Relaxed structures from a DFT study of these cases:
- a bilayer of MoSSe (S-Mo-Se from the bottom) on MoSSe (Se-Mo-S from the bottom) in AbA BcB stacking; under a vertical pressure of 1 GPa, sites lettered from the bottom, anions in capitals
- a bilayer of MoSSe (S-Mo-Se from the bottom) on MoSSe (Se-Mo-S from the bottom) midway between AbA BcB and AbA CaC stacking; under a vertical pressure of 1 GPa, sites lettered from the bottom, anions in capitals
- a bilayer of MoSSe (S-Mo-Se from the bottom) on MoSSe (Se-Mo-S from the bottom) in AbA AbA stacking; under a vertical pressure of 1 GPa, sites lettered from the bottom, anions in capitals
- a bilayer of MoSSe (S-Mo-Se from the bottom) on MoSSe (Se-Mo-S from the bottom) sliding from AbA BcB to AbA CaC stacking; under a vertical pressure of 1 GPa, sites lettered from the bottom, anions in capitals
- a bilayer of MoSSe (S-Mo-Se from the bottom) on MoSSe (Se-Mo-S from the bottom) with its upper layer shifted 1/6 of the cell's long diagonal from AbA AbA stacking; under a vertical pressure of 1 GPa, sites lettered from the bottom, anions in capitals
- a bilayer of MoSSe (S-Mo-Se from the bottom) on MoSSe (Se-Mo-S from the bottom) with its upper layer shifted 5/12 of the cell's long diagonal from AbA AbA stacking; under a vertical pressure of 1 GPa, sites lettered from the bottom, anions in capitals

They can include metastable forms, forms that only their symmetry keeps from distorting, and reference structures, such as a clean host or a free molecule. Many lattices were held, and may come from another functional.

A free-standing sheet (2 Mo, 2 S and 2 Se atoms), relaxed in r2SCAN+rVV10 under a vertical pressure of 1 GPa:
6
Lattice="2.802 -1.6178 0 2.802 1.6178 0 0 0 24" pbc="T T F"
Se 0 0 7.013
Mo 1.868 0 8.704
S 0 0 10.227
S 0 0 13.773
Mo 1.868 0 15.296
Se 0 0 16.987

A free-standing sheet (2 Mo, 2 S and 2 Se atoms), relaxed in r2SCAN+rVV10 with the layers' lateral shift held under a vertical pressure of 1 GPa:
6
Lattice="2.802 -1.6178 0 2.802 1.6178 0 0 0 24" pbc="T T F"
Se 0.004 0 7.138
Mo 1.868 0 8.829
S 5.599 0 10.352
S 0.939 0 13.648
Mo 2.801 0 15.171
Se 0.93 0 16.862

A free-standing sheet (2 Mo, 2 S and 2 Se atoms), relaxed in r2SCAN+rVV10 under a vertical pressure of 1 GPa:
6
Lattice="2.802 -1.6178 0 2.802 1.6178 0 0 0 24" pbc="T T F"
Se 0 0 7.31
Mo 1.868 0 9.001
S 0 0 10.524
S 1.868 0 13.476
Mo 3.736 0 14.998
Se 1.868 0 16.69

A free-standing sheet (2 Mo, 2 S and 2 Se atoms), relaxed in r2SCAN+rVV10 with the layers' lateral shift held under a vertical pressure of 1 GPa:
6
Lattice="2.802 -1.6178 0 2.802 1.6178 0 0 0 24" pbc="T T F"
Se 5.602 0 7.284
Mo 1.868 0 8.974
S 0.002 0 10.497
S 2.333 0 13.503
Mo 4.203 0 15.025
Se 2.336 0 16.716

A free-standing sheet (2 Mo, 2 S and 2 Se atoms), relaxed in r2SCAN+rVV10 with the layers' lateral shift held under a vertical pressure of 1 GPa:
6
Lattice="2.802 -1.6178 0 2.802 1.6178 0 0 0 24" pbc="T T F"
Se 0 0 7.263
Mo 1.868 0 8.954
S 0 0 10.476
S 2.802 0 13.524
Mo 4.67 0 15.046
Se 2.802 0 16.737

A free-standing sheet (2 Mo, 2 S and 2 Se atoms), relaxed in rev-vdW-DF2 under a vertical pressure of 1 GPa:
6
Lattice="2.7953 -1.6139 0 2.7953 1.6139 0 0 0 24" pbc="T T F"
Se 0 0 7.015
Mo 1.864 0 8.725
S 0 0 10.26
S 0 0 13.74
Mo 1.864 0 15.275
Se 0 0 16.985

A free-standing sheet (2 Mo, 2 S and 2 Se atoms), relaxed in rev-vdW-DF2 with the layers' lateral shift held under a vertical pressure of 1 GPa:
6
Lattice="2.7953 -1.6139 0 2.7953 1.6139 0 0 0 24" pbc="T T F"
Se 0.004 0 7.14
Mo 1.864 0 8.849
S 5.586 0 10.384
S 0.936 0 13.616
Mo 2.795 0 15.151
Se 0.928 0 16.86

A free-standing sheet (2 Mo, 2 S and 2 Se atoms), relaxed in rev-vdW-DF2 under a vertical pressure of 1 GPa:
6
Lattice="2.7953 -1.6139 0 2.7953 1.6139 0 0 0 24" pbc="T T F"
Se 0 0 7.323
Mo 1.864 0 9.031
S 0 0 10.567
S 1.864 0 13.434
Mo 3.727 0 14.968
Se 1.864 0 16.678

A free-standing sheet (2 Mo, 2 S and 2 Se atoms), relaxed in rev-vdW-DF2 with the layers' lateral shift held under a vertical pressure of 1 GPa:
6
Lattice="2.7953 -1.6139 0 2.7953 1.6139 0 0 0 24" pbc="T T F"
Se 5.588 0 7.292
Mo 1.864 0 9.001
S 0.002 0 10.536
S 2.328 0 13.464
Mo 4.193 0 14.999
Se 2.331 0 16.708

A free-standing sheet (2 Mo, 2 S and 2 Se atoms), relaxed in rev-vdW-DF2 with the layers' lateral shift held under a vertical pressure of 1 GPa:
6
Lattice="2.7953 -1.6139 0 2.7953 1.6139 0 0 0 24" pbc="T T F"
Se 5.59 0 7.268
Mo 1.864 0 8.977
S 0 0 10.512
S 2.796 0 13.488
Mo 4.659 0 15.023
Se 2.795 0 16.732

A free-standing sheet (2 Mo, 2 S and 2 Se atoms), relaxed in optB86b-vdW under a vertical pressure of 1 GPa:
6
Lattice="2.7932 -1.6127 0 2.7932 1.6127 0 0 0 24" pbc="T T F"
Se 0 0 7.011
Mo 1.862 0 8.72
S 0 0 10.256
S 0 0 13.744
Mo 1.862 0 15.28
Se 0 0 16.989

A free-standing sheet (2 Mo, 2 S and 2 Se atoms), relaxed in optB86b-vdW with the layers' lateral shift held under a vertical pressure of 1 GPa:
6
Lattice="2.7932 -1.6127 0 2.7932 1.6127 0 0 0 24" pbc="T T F"
Se 0.004 0 7.133
Mo 1.863 0 8.843
S 5.582 0 10.379
S 0.936 0 13.621
Mo 2.793 0 15.157
Se 0.927 0 16.867

A free-standing sheet (2 Mo, 2 S and 2 Se atoms), relaxed in optB86b-vdW under a vertical pressure of 1 GPa:
6
Lattice="2.7932 -1.6127 0 2.7932 1.6127 0 0 0 24" pbc="T T F"
Se 0 0 7.314
Mo 1.862 0 9.023
S 0 0 10.56
S 1.862 0 13.441
Mo 3.724 0 14.976
Se 1.862 0 16.686

A free-standing sheet (2 Mo, 2 S and 2 Se atoms), relaxed in optB86b-vdW with the layers' lateral shift held under a vertical pressure of 1 GPa:
6
Lattice="2.7932 -1.6127 0 2.7932 1.6127 0 0 0 24" pbc="T T F"
Se 5.584 0 7.284
Mo 1.862 0 8.993
S 0.002 0 10.529
S 2.326 0 13.471
Mo 4.19 0 15.007
Se 2.329 0 16.716

A free-standing sheet (2 Mo, 2 S and 2 Se atoms), relaxed in optB86b-vdW with the layers' lateral shift held under a vertical pressure of 1 GPa:
6
Lattice="2.7932 -1.6127 0 2.7932 1.6127 0 0 0 24" pbc="T T F"
Se 5.586 0 7.26
Mo 1.862 0 8.969
S 0 0 10.505
S 2.794 0 13.495
Mo 4.655 0 15.031
Se 2.793 0 16.74

A free-standing sheet (2 Mo, 2 S and 2 Se atoms), relaxed in LDA under a vertical pressure of 1 GPa:
6
Lattice="2.7553 -1.5908 0 2.7553 1.5908 0 0 0 24" pbc="T T F"
Se 0 0 7.054
Mo 1.837 0 8.748
S 0 0 10.268
S 0 0 13.732
Mo 1.837 0 15.252
Se 0 0 16.946

A free-standing sheet (2 Mo, 2 S and 2 Se atoms), relaxed in LDA with the layers' lateral shift held under a vertical pressure of 1 GPa:
6
Lattice="2.7553 -1.5908 0 2.7553 1.5908 0 0 0 24" pbc="T T F"
Se 0.004 0 7.194
Mo 1.837 0 8.888
S 5.506 0 10.409
S 0.922 0 13.591
Mo 2.755 0 15.112
Se 0.915 0 16.806

A free-standing sheet (2 Mo, 2 S and 2 Se atoms), relaxed in LDA under a vertical pressure of 1 GPa:
6
Lattice="2.7553 -1.5908 0 2.7553 1.5908 0 0 0 24" pbc="T T F"
Se 0 0 7.413
Mo 1.837 0 9.106
S 0 0 10.629
S 1.837 0 13.372
Mo 3.674 0 14.893
Se 1.837 0 16.587

A free-standing sheet (2 Mo, 2 S and 2 Se atoms), relaxed in LDA with the layers' lateral shift held under a vertical pressure of 1 GPa:
6
Lattice="2.7553 -1.5908 0 2.7553 1.5908 0 0 0 24" pbc="T T F"
Se 5.508 0 7.378
Mo 1.837 0 9.07
S 0.003 0 10.593
S 2.294 0 13.408
Mo 4.133 0 14.929
Se 2.297 0 16.623

A free-standing sheet (2 Mo, 2 S and 2 Se atoms), relaxed in LDA with the layers' lateral shift held under a vertical pressure of 1 GPa:
6
Lattice="2.7553 -1.5908 0 2.7553 1.5908 0 0 0 24" pbc="T T F"
Se 5.51 0 7.349
Mo 1.837 0 9.042
S 0.001 0 10.564
S 2.756 0 13.436
Mo 4.592 0 14.958
Se 2.754 0 16.651

A free-standing sheet (2 Mo, 2 S and 2 Se atoms), relaxed in r2SCAN+rVV10 with the layers' lateral shift held under a vertical pressure of 1 GPa:
6
Lattice="2.802 -1.6178 0 2.802 1.6178 0 0 0 24" pbc="T T F"
Se 2.802 1.613 7.208
Mo 1.868 -0.001 8.899
S 2.802 -1.612 10.422
S 2.802 0.399 13.578
Mo 4.67 0.405 15.101
Se 2.802 0.409 16.792
